DFT results

Task: estimate the AM05 result for Ag<sub>4</sub>NaI<sub>5</sub> [#139] (remark: doubtful: it includes the strain energy of another functional's geometry).
Answer: heat of formation -0.38 eV atom⁻¹

Q: What does PET-OMAD-S+D3(BJ) (machine-learned potential) give for Cd<sub>2</sub>Cu<sub>2</sub>Ba<sub>2</sub>S<sub>5</sub> [#12]?
A: The bulk modulus B is 45 GPa.

Task: estimate the DFT (PBEsol) result for Mo6RhCu [Pm-3].
Answer: Hill-averaged Poisson ratio 0.344, speed of sound (longitudinal, polycrystalline) 6.129 km s⁻¹, transverse acoustic velocity v<sub>T</sub> in polycrystalline form 2.989 km s⁻¹ and Debye characteristic temperature from elastic data 408.6 K

Task: estimate the hybrid DFT (HSE06) result for AuGeAs<sub>2</sub> [#12] (at 20 GPa).
Answer: calculated band gap 0.00 eV

Q: What does DFT (r2SCAN) give for SnBaLi<sub>2</sub>O<sub>4</sub> [#121] (remark: without LO-TO splitting)?
A: The top zone-centre optical mode is 640 cm-1.

Task: estimate the DFT (r2SCAN) result for YbNi4Cd [F-43m] (-3% biaxial strain in the (111) plane) (remark: without LO-TO splitting).
Answer: top zone-centre optical mode 339 cm-1

Q: What does r2SCAN0 give for AlInPSb [#25]?
A: The calculated band gap is 1.72 eV.

Task: estimate the PET-OMAD-S (machine-learned potential) result for Ag<sub>2</sub>BeIBr<sub>3</sub> [#8].
Answer: cell volume per atom 29.7 Å³/atom

Task: estimate the hybrid DFT (HSE06) result for ordered HgAs<sub>1.5</sub>P<sub>0.5</sub> [#7].
Answer: cell volume per atom 26.4 Å³/atom

Task: estimate the HISS result for ZnCu<sub>2</sub>Br<sub>4</sub> [#111].
Answer: Debye characteristic temperature from elastic data 173.2 K

Task: estimate the DFT (PBEsol) result for Ge<sub>3</sub>C [#160] (remark: without LO-TO splitting).
Answer: top zone-centre optical mode 617 cm-1

Task: estimate the optPBE-vdW result for TaPd2 [Immm] (+3.6% biaxial strain in the (001) plane, other dimensions held).
Answer: frequency of the lowest Γ-point optical mode (negative values denote imaginary frequencies) 90.62 cm-1